a 2-atom Rh cluster on monolayer MoTe2, unreacted with the surface by r2SCAN+rVV10 (remark: this method missed its lab check; an atom lies within the surface; a much lower form may have been missed) => energy of the heaped or upright form less the flat-lying form -1.33 eV
bare Ru(0001), ordered monolayer of the carboxylic acid C12H24O2 (R-COOH → RCOO* + ½ H2, R = undecyl) by r2SCAN+rVV10 on rev-vdW-DF2 geometries (remark: not checked against measurements; a small difference, which magnifies errors) => reaction energy ΔEr per molecule inserted into the monolayer (from 3.97 to 4.54 molecules/nm², negative if downhill) -3.6 eV, reaction energy ΔEr per molecule inserted into the monolayer (from 4.54 to 5.29 molecules/nm², negative if downhill) -1.1 eV
gas-phase reaction TiF4(OMe2) → TiF4 + Me2O by a collision-limit estimate on PBE0-D3(BJ) (remark: not checked against measurements; at the collision or kT/h limit) => log10 of the upper limit to the high-pressure-limit rate constant (s⁻¹) at 400 °C 13.1
Zn at the Σ5 symmetric tilt GB in bcc Mo with boundary plane (210) and tilt axis [001], solute concentration per unit boundary area: 1.13 nm⁻² by GGA-PBEsol (remark: the same calculation in r2SCAN missed its lab check) => energy change on moving the solute from its most stable bulk Mo site to the most stable segregation site (negative if bound) -0.56 eV